Computed values

TASK run on Ag3 As1 Se4 (Pmn2₁, #31), tungsten substituting for arsenic (W_As), substitution level 1/4 finished: theoretical widest gap near the Fermi level = 0.609 eV, theoretical gap between filled and empty levels = 0.000 eV
DFT (PBEsol) run on P3 Sc4 Te1 (P6₃/mmc, #194) finished: density of states within about 0.4 eV of the Fermi level = 0.254 states/eV per atom